Computed values

When Al0.5In0.5N (alloy, wurtzite, P63mc) is measured, the optical gap is 2.56 eV (film, sputtered on sapphire, degenerate n-type 10^20-10^21 cm-3, Burstein-Moss shifted). We ran HSE06@PBE on the (1 0 0) surface plane of InAlN2 (Pna2_1, no. 33) (film 8.6 angstroms in thickness) and found that its calculated direct band gap is 2.134 eV.
We ran PBE+D3(BJ) on Cs_i⁰ in α-caesium chloride (calculated in a cell of 32 atoms) and found that its net magnetic moment of the simulation cell (spin only) is 1 Bohr magnetons and its largest atomic spin magnetic moment is 0.455 Bohr magnetons.
We ran r2SCAN on P_C in TaWCN (Pmm2, no. 25) (1-in-8 replacement) (remark: doubtful: it includes the strain energy of another functional's geometry) and found that its ΔE_sub is 1.30 eV.
We ran CHGNet 0.3.0 (machine-learned potential) on Zn4TiSiO8 (F-43m) and found that its ν_VRH is 0.395, its vL (polycrystal) is 6.691 km s⁻¹, its S-wave velocity of the polycrystalline material is 2.785 km s⁻¹ and its θD from the mean sound velocity is 426.5 K.